Formula  Space group  Theory  Result
manganese niobate (MnNb$_2$O$_6$)  #12  PBEsol+DMFT  largest lasting moment of a d shell in the paramagnet 4.848 μB; largest instantaneous moment of a d shell 4.863 μB
Co$_3$NiF$_4$Br$_4$  #8  PBEsol+DMFT  largest lasting moment of a d shell in the paramagnet 2.915 μB; largest instantaneous moment of a d shell 2.930 μB
Ti$_3$Pd$_5$  #123  PBEsol+DMFT  largest lasting moment of a d shell in the paramagnet 0.184 μB; largest instantaneous moment of a d shell 1.609 μB; mass enhancement of the quasiparticles 1.182
SnTi$_3$CGe$_3$  #156  PBEsol+DMFT  largest lasting moment of a d shell in the paramagnet 0.224 μB; largest instantaneous moment of a d shell 1.637 μB; mass enhancement of the quasiparticles 1.216
Ti4As4TeSe3  C2  PBEsol+DMFT  largest lasting moment of a d shell in the paramagnet 0.060 μB; largest instantaneous moment of a d shell 1.580 μB; mass enhancement of the quasiparticles 1.086
NiC2N2S2  P-1  PBEsol+DMFT  largest lasting moment of a d shell in the paramagnet 1.769 μB; largest instantaneous moment of a d shell 1.847 μB
Y$_3$Ru$_2$Au  #123  PBEsol+DMFT  largest lasting moment of a d shell in the paramagnet 0.074 μB; largest instantaneous moment of a d shell 1.452 μB; mass enhancement of the quasiparticles 1.080
Nb$_2$Mn$_3$Si  #166  PBEsol+DMFT  largest lasting moment of a d shell in the paramagnet 1.147 μB; largest instantaneous moment of a d shell 2.282 μB; mass enhancement of the quasiparticles 2.361